DFT results

At the r²SCAN ΔSCF on r²SCAN+rVV10 geometries level, a Ru atom (bonded to 7 C) of intact adsorbed tricarbonyl(1,3-cyclohexadiene)ruthenium on (110) surface of molybdenum with a 2×1 superstructure of oxygen in threefold hollows at half-monolayer coverage (surface coverage 0.89 nm⁻²) (remark: not checked against measurements; a bond of the surface opens; less sure for a transition metal in a compound) shows an initial-state part of the Ru 3d5/2 shift (relative to Ru bonded to 7 C in gaseous Ru(chd)(CO)3, after adding the adsorbate-free surface's work function) of 0.81 eV.